Calculated properties

1. Ti2Ru4Ni2AlSi3 (I4mm): PET-OMat-S (machine-learned potential) enthalpy of formation -0.6 eV per atom
2. As1 Au1 Ca1 O6 Sr1 (Cm, no. 8): DFT (LDA) (remark: doubtful: it includes the strain energy of another functional's geometry) enthalpy of formation -2.1 eV per atom
3. NbPt3 (I4/mmm): DFT-r2SCAN enthalpy of formation -0.7 eV per atom
4. Co4 Ge4 Nb1 Zr2 (Imm2, no. 44): DFT-PBEsol enthalpy of formation -0.6 eV per atom